Simulation summary

crystal, system, theory, remark, height of P above the clean surface's top atoms [Å], distance from P to the nearest Si [Å], distance from P to the nearest Zr [Å], Bader charge of P [e]
subsurface interstitial P under the Si-terminated ZrSi2(021) surface, "axes c < a < b, 1.6 P atoms/nm², most stable site up to 2.58 Å deep", rev-vdW-DF2, "a whole plane shifted sideways, so it may depend on the slab's size; metastable, as a structure with a displaced host atom lies over 1 eV lower", -2.75, 2.28, 2.48, -1.47